First-principles data

the surface reaction CH₂CH(C)O* + O* ⟶ CHCH(C)O* + OH* on the Rh(211) slab was studied in r2SCAN+rVV10//rev-vdW-DF2 (remark: not checked against measurements; the slab's lower magnetic state isn't used), where its reaction energy with each species adsorbed separately equals 0.04 eV.
Within rev-vdW-DF2, the surface reaction CH₂C(O)CHC(O)CHO* + O* ⟶ CH₂C(O)CHC(O)CO* + OH* on the Cu(111) slab (remark: not checked against measurements) is found to have a reaction energy with each species adsorbed separately of -0.05 eV.
Within r2SCAN+rVV10//rev-vdW-DF2, the reaction Mo(N(CH3)2)* → Mo(CH3NCH2)* + H* on Si-terminated Mo5Si3(110) (remark: this method puts whole depositions too far uphill) is found to have a reaction energy with each species adsorbed separately of 0.11 eV.
CH₃OH* → CH₃O* + H* on the Si-terminated tetragonal WSi₂(112) surface was studied in r2SCAN+rVV10//rev-vdW-DF2 (remark: not checked against measurements), where its reaction energy with each species adsorbed separately equals -1.50 eV.